Simulation summary

Within r2SCAN meta-GGA, the Mn₃Sc₂Si₃Ti (111) surface (Amm2) is found to have a surface formation energy of 1.9 J/m². The (001) surface of BaTi2Bi2 (I4/mmm) was studied in r2SCAN meta-GGA, where its surface formation energy equals 0.5 J/m². The (201) surface of SrHfS4 (P42/mmc) was studied in r2SCAN+rVV10 (remark: perhaps lowered by a distortion), where its surface formation energy equals 0.4 J/m². Within r2SCAN+rVV10, the BiSrTe₄Tl₃ (20-3) surface (Cm) (remark: may be polar) is found to have a surface formation energy of 0.3 J/m². the B₂Co₂Ni (111) surface (Cmmm) was studied in r2SCAN meta-GGA, where its surface formation energy equals 2.1 J/m². the CoFe₂Ni (110) surface (Fm-3m) was studied in r2SCAN meta-GGA, where its surface formation energy equals 2.1 J/m². Within r2SCAN meta-GGA, the B₁₀BeC₄ (201) surface (C2) is found to have a surface formation energy of 2.8 J/m². The (01-13) surface of Sc3Co4Pd2In3 (P-3m1) was studied in r2SCAN meta-GGA, where its surface formation energy equals 1.7 J/m². Within r2SCAN meta-GGA, the At₂Sn (01-13) surface (P-3m1) is found to have a surface formation energy of 0.1 J/m². the BiF₃OPb (100) surface (P4/nmm) was studied in r2SCAN meta-GGA, where its surface formation energy equals 0.3 J/m². Within r2SCAN+rVV10, the (0001) surface of Ba5Sb3 (P63/mcm) is found to have a surface formation energy of 0.5 J/m². Within r2SCAN meta-GGA, the Ba₃NbO₆ (110) surface (P1) (remark: may be polar) is found to have a surface formation energy of 0.6 J/m².